Q: What does r2SCAN+U give for NiCo(PO4)2 (space group P21/m)?
A: The electric field gradient (EFG) Vzz at nickel nuclei is 1.77 ×10²¹ V/m², the EFG asymmetry parameter η at the Ni site is 0.40, the Ni NQCC (absolute value) is 6.94 MHz, the highest NQR transition frequency for Ni is 3.56 MHz, the electric field gradient (EFG) Vzz at cobalt nuclei is 17.9 ×10²¹ V/m² and the EFG asymmetry parameter η at the Co site is 0.59.

Q: What does r2SCAN+U give for Ba2MnPdO6 (space group R-3m)?
A: The CBM effective mass is 2.80 m₀.

Task: estimate the r2SCAN meta-GGA result for TbS2 (space group P4/nmm).
Answer: Tb 5d contribution to N(EF) in states per eV per Tb atom 0.026 and S 3p contribution to N(EF) in states per eV per S atom 0.17

Task: estimate the r2SCAN meta-GGA result for Sr₃Pt₂Al₉ (space group No. 71).
Answer: worst-axis resistivity scaling figure of merit ρ0 × λ 38.1 ×10⁻¹⁶ Ω m²

Q: What does r2SCAN meta-GGA give for LaAu₂Ga₃ (space group No. 191)?
A: The R at λ = 450 nm is 59 %, the R at λ = 550 nm is 62 %, the R at λ = 633 nm is 65 % and the R at λ = 650 nm is 66 %.

Task: estimate the r2SCAN meta-GGA result for Sr₂Ni₃RhAs₄ (space group No. 115).
Answer: ωp 3.28 eV, square root of the mean-square Fermi velocity 3.60 ×10⁵ m/s, ρ·λ 20.3 ×10⁻¹⁶ Ω m², lowest plasma frequency ωp 2.27 eV, maximum plasma frequency 3.68 eV and resistivity scaling figure of merit ρλ for the best axis 15.8 ×10⁻¹⁶ Ω m²

Q: What does r2SCAN meta-GGA give for SrRh6Sb4 (space group P-6m2)?
A: The worst-axis resistivity scaling figure of merit ρ0 × λ is 21.6 ×10⁻¹⁶ Ω m².

Task: estimate the r2SCAN meta-GGA result for KLiMoO₄ (lithium potassium molybdate) (space group No. 9).
Answer: K 3p orbital occupancy per atom 6.0, occupied K 3p band centre relative to the VBM -10.77 eV, Mo 4d orbital occupancy per atom 3.4, occupied Mo 4d band centre relative to the VBM -3.06 eV, O 2p orbital occupancy per atom 4.9 and occupied O 2p band centre relative to the VBM -1.34 eV